r2SCAN+rVV10 predicts that a loss peak (mostly the C-H stretch of CH3 bonded to N) in the infrared difference spectrum (after less before, reacting groups only, field normal to the surface, 20 cm-1 line width) of the step O-H* + O-SiMe2(NMe2)* → (O)2SiMe2* + HNMe2 (earlier: SiMe2(NMe2)2 binds at O-H and loses NMe2 as HNMe2) on amorphous SiO2 with 4.1 OH per nm² (1.5 nm² cell) (remark: not checked against measurements; one small patch, and a learned potential made the glass; the product may have lower forms) has an IR intensity loss per cell (equivalent single line of the same peak height) of 13 km/mol.